Crystal & Case & Method & Remark & Result \\
\hline
interstitial-type O defect near the boundary of non-crystalline Al2O3 on non-crystalline SiO2 & 0.9 Å deep into amorphous Al2O3 (interface 2), Q = +2 bonded to 4 Al, Q = -2 bonded to 4 Al, Fermi level at the valence band maximum of the amorphous Al2O3, with respect to O2 molecules & HISS & one site in one model; the defect moves or rebonds away from this site; a charge may be bound only by the small cell; not checked against measurements & formation energy (charge -1) 3.48 eV \\
Ni(cyclo[C(CHCH3)CHCHCHCH])(EtCp) adsorbed on Al-terminated Ni2Al3(10-11) & - & optB88-vdW//rev-vdW-DF2 & the same calculation in rev-vdW-DF2 missed its lab check; some starts fell apart, so it may be short-lived & formation energy (against Ni(s), CH4(g) and H2(g)) 10.65 eV \\
SiH2CH3 adsorbed on Ni/Si-terminated NiSi(111) precovered with 1.9 Me-amd per nm² & 1.54 nm² cell, Me-amd: N,N'-dimethylacetamidinate & r2SCAN+rVV10//rev-vdW-DF2 & the same calculation in rev-vdW-DF2 missed its lab check on clean surfaces; the layer rearranges into a higher form than its reference, and a lower one may exist; the search may have missed a lower arrangement of the layer & formation energy (against CH4(g), SiH4(g) and H2(g)) -0.49 eV \\
SiH3SiHSiH3 on CO-covered, Si-terminated Mo3Si(110) (CO coverage 3.0 nm⁻²) & slab cell with a surface area of 1.35 nm² & rev-vdW-DF2 & this method missed its lab check on clean surfaces; an adsorbate has partly split & formation energy (against SiH4(g) and H2(g)) -2.11 eV; change in adsorption energy from the clean surface (positive if weaker) -0.01 eV \\
interstitial H in amorphous In-Mg-Zn-O with an In:Mg:Zn atomic ratio of 3:1:2 & mean over 3 sites with 1 In + 1 Zn around the site, Fermi level at the conduction band minimum, against ½H2 & HSE & a learned potential made the glass; not checked against measurements & formation energy (charge -1, counting only the hydride at -1) 0.97 eV \\
interstitial-type H defect near the boundary of non-crystalline Y2O3 on non-crystalline SiO2 & d = 2.0 Å from interface 1 into a-SiO2, bonding: 1 O (q = +1), 1 Si (q = -1), E_F = VBM of a-Y2O3, reference: molecular H2 & r²SCAN & one site in one model; not checked against measurements & formation energy (charge +1) -2.28 eV \\
Ru(Me-amd)2(CO) adsorbed on Al/Ru-terminated RuAl(110) & Me-amd: N,N'-dimethylacetamidinate & r2SCAN+rVV10//rev-vdW-DF2 & the same calculation in rev-vdW-DF2 missed its lab check; the slab's lower magnetic state isn't used & formation energy (against Ru(s), CH4(g), NH3(g), H2O(g) and H2(g)) 8.68 eV \\
CH3CHI/Ir(111) with 3.1 acac nm⁻² preadsorbed & 1.61 nm² cell, acac: acetylacetonate & r2SCAN+rVV10//rev-vdW-DF2 & the same calculation in rev-vdW-DF2 missed its lab check on clean surfaces; the layer rearranges into a higher form than its reference, and a lower one may exist; the layer has a lower arrangement that the search missed; the search may have missed a lower arrangement of the layer & formation energy (against CH4(g), HI(g) and H2(g)) 1.83 eV \\
V_O defect in amorphous In-W oxide, In/W = 5/1 & averaged over sites, Fermi level at E_C, chemical potential from ½O2 & HISS & a learned potential made the glass; not checked against measurements; single trapped electrons weren't searched, and may be lower in hybrids & formation energy (charge +2) 4.32 eV \\
atomic H adsorbed on Ru(10-15) precovered with 1.8 dmbd per nm² & 1.69 nm² cell, dmbd: 2,3-dimethylbutadiene & rev-vdW-DF2 & this method missed its lab check on clean surfaces & formation energy (against H2(g)) -0.65 eV \\
Ti(C6H6)2(NH3) on N/Ti-terminated TiN(100) & - & rev-vdW-DF2 & this method missed its lab check & formation energy (against Ti(s), CH4(g), NH3(g) and H2(g)) 11.64 eV \\
Cl on O's site in amorphous Ga-Zn oxide (Ga:Zn = 1:1) & at an O site originally bonded to Ga at 1.86 Å, Ga at 1.87 Å, Zn at 1.93 Å, Fermi level at the conduction band minimum, against ½Cl2 and ½O2 & HSE & a learned potential made the glass; not checked against measurements; one site in one model & formation energy (charge +1) 1.89 eV \\